Computed values

Compound; Symmetry; Method; Remark; Result
LaAcTh2As4; P2/m; r2SCAN+rVV10; -; volume per atom 28.8 A^3/atom
Sr2YCo2GaO7; Ima2, orthorhombic; r2SCAN+U; -; "NN Ga–O separation 1.83 Å; NN Co–O separation 1.98 Å; NN Y–O separation 2.28 Å; NN Sr–O separation 2.46 Å"
Sc2Pt2SbAs; Pm, monoclinic; r2SCAN; -; "electron effective mass at 7° from [10−1] 0.076 m0; electron effective mass along b 0.078 m0; electron effective mass at 7° from [101] 0.079 m0"
Sc4HfAg; P4/mmm, tetragonal; r2SCAN; -; volume per atom 22.9 A^3/atom
YPdAl2; Cmcm; r2SCAN; -; "free-carrier plasma frequency 3.85 eV; RMS Fermi velocity 5.19 ×10⁵ m/s; λ × ρ0 18.5 ×10⁻¹⁶ Ω m²; lowest free-carrier plasma energy 3.06 eV; largest principal plasma frequency 4.70 eV; ρ × λ (best axis) 12.7 ×10⁻¹⁶ Ω m²"
Eu2BN2I; P2_1/m, monoclinic; r2SCAN; -; "NN B–N separation 1.34 Å; NN Eu–N separation 2.44 Å; NN Eu–I separation 3.41 Å"
Hf4IrAs; P4/mcc; r2SCAN; -; "real part of the relative permittivity at 633 nm -1.3; imaginary permittivity ε″ at 633 nm 18"
Zr2GeC MAX phase; P63/mmc; r2SCAN; -; "small-sphere absorption in water over the 400–700 nm range 14 μm²/μm³; small-sphere absorption in water over the 700–1350 nm range 6.3 μm²/μm³"
CaInMoF6; P-31c; r2SCAN+U; -; "electron DOS effective mass 1.5 m0; effective density of states for electrons at room temperature 4.4e+19 cm⁻³; separation between the lowest conduction band and the next one of the same spin 0.31 eV; energy distance to the bottom of the conduction band of opposite spin 0.21 eV; hole effective mass 2.1 m0; density of states effective mass of holes 2.0 m0"
Er2Sn2O7 pyrochlore; -; r2SCAN shifted to the HSE06 gap; -; "direct absorption onset at α = 10 μm⁻¹ 5.75 eV; linear absorption coefficient (direct transitions, 589 nm) 0.00 per μm; maximum theoretical PV efficiency for a 0.5-micrometer-thick absorber (direct absorption only) 0.0 %"
AgAuSe; P21; HSE06; -; "calculated direct band gap 0.50 eV; calculated band gap in the presence of spin-orbit coupling 0.00 eV"
CoPtSi4; P4/mmm, tetragonal; r2SCAN; -; "real part of the relative permittivity at 633 nm 1.4; imaginary permittivity ε″ at 633 nm 8.6"
Ca2HfNbN4; P2/m, monoclinic; r2SCAN; -; "reflectivity (450 nm) 30 %; reflectivity (550 nm) 20 %; reflectivity (633 nm) 14 %; reflectivity (650 nm) 13 %"
Sr6Os2ON6; R-3, rhombohedral; r2SCAN; -; net magnetic moment μ 0.00 Bohr magnetons per atom
Rb2BeGeSe4; Fddd, orthorhombic; r2SCAN+rVV10; -; volume per atom 29.6 A^3/atom
LaGaAl2; Ama2, orthorhombic; r2SCAN; metallic, and in good metals electrons carry most of the heat; "bulk-to-shear modulus ratio 1.54; longitudinal sound velocity 5.02 km s⁻¹; sound velocity vT (shear mode) 2.96 km s⁻¹; average sound speed v_avg 3.28 km s⁻¹; ΘD 348 K; minimum lattice thermal conductivity κ_min 0.77 W/m-K"